compound  space group  functional  result
tetragonal CdSiN₂  I4̄2d  HSE06  calculated least direct gap 3.59 eV
monoclinic BiNbSbSe₆  P2₁/m  r2SCAN+rVV10  largest atomic moment 0.68 μB; magnetisation 0.00 T; lead of parallel spins over the best other order -23 meV per magnetic atom
In3Ge2  Cmcm  r2SCAN  density 6.36 g/cm³; cohesive energy 2.91 eV/atom; states at Fermi level 0.27 per eV per atom
orthorhombic AgCrVO₄  Pmma  r2SCAN+U  volume 11.8 Å³ per atom